First-principles data

orthorhombic La₂GeS₅ (Pbam), neutral Ge vacancy (VGe), 32-atom cell, from the pure elements / PBEsol / formation energy 2.79 eV